First-principles data

Calculations on a (110)-oriented surface of cubic NH4At in P-43m (15.4 Å thin film) with r²SCAN+D3(BJ) yield a surface energy of 0.2 J/m2.
Calculations on an O(i) (q = 0) center in orthorhombic Y3Sc2In2N7 in Imm2 (28-atom supercell) with r2SCAN yield a calculated max. energy gap near EF of 1.645 eV and a calculated energy of the lowest unoccupied state relative to the highest occupied state of 1.645 eV.
Calculations on a (100)-oriented surface of tetragonal ordered Hg0.75Zn0.25Se in I-42m (15.0 Å thin film) with PBEsol yield a surface energy of 0.5 J/m2.
Calculations on a sheet of SbSeCl in P3m1 (2 layers) with HSE12 yield a calculated minimum vertical band gap of 1.520 eV.
Calculations on a neutral In vacancy (next to 3 N) in In5N2PAs2 in Imm2 (30-atom cell) with PBEsol yield a near-Fermi-level density of states (DOS, window half-width ≈ 0.4 eV) of 0.328 states/eV per atom.
Calculations on rhombohedral RhCo3Pt in R3m with MACE-MPA-0 (machine-learned potential) (remark: without LO-TO splitting) yield a highest-frequency Γ mode without LO–TO splitting of 237 cm^-1.
With r²SCAN+D3(BJ)-ATM, we obtain for CaSnTeO6 in P312 an electron effective mass m* of 0.42 mₑ.
With MS-B86bl, we obtain for orthorhombic Pd2SnP in Pnma a near-Fermi-level density of states (DOS, window half-width ≈ 0.4 eV) of 0.284 states/eV per atom.
With M06-SX, we obtain for a v(Cr) (q = 0) center (site 1 of 3) in trigonal Cr3HfTi2N6 in P3m1 (48-atom supercell) a total spin magnetic moment of the cell of 27.57 μ_B and a maximum local spin moment of 2.872 μ_B.
With r²SCAN+D3(BJ), we obtain for a neutral Ta vacancy in Hf2TaS2Se4 in P3m1 (36-atom cell) an average outward displacement of the defect's nearest neighbors of 0.022 Å and a max. displacement of host atoms of 0.130 Å.
With r²SCAN+D4, we obtain for trigonal Cs2CaCdI6 in P-3m1 a calculated minimum vertical band gap of 2.749 eV.
Calculations on W substituting for Zr (12-fold site) in Zr3Cu4Si4 in C2/m (1 in 9) with PET-OMat-S (machine-learned potential) yield a substitution energy of 2.7 eV.
Calculations on a (100)-oriented surface of tetragonal Fe7Co in I4/mmm (5.9 Å thin film) with MEAM (force field) yield a surface energy of 2.3 J/m2.
Calculations on an I(S) center in hexagonal titanium monosulphide (TiS) in P-6m2 (on 1 of 27 sublattice sites) with r²SCAN+SOC yield a near-Fermi-level density of states (DOS, window half-width ≈ 0.4 eV) of 0.302 states/eV per atom.
With r2SCAN, we obtain for an In(W) (q = 0) center in tetragonal Ti4WIn3 in P4/mmm (32-atom supercell) a near-Fermi-level density of states (DOS, window half-width ≈ 0.4 eV) of 0.701 states/eV per atom.
With HSE06, we obtain for a (010)-oriented surface of monoclinic TlInTiF6 in Cm (9.1 Å thin film) a calculated band gap of 4.1 eV.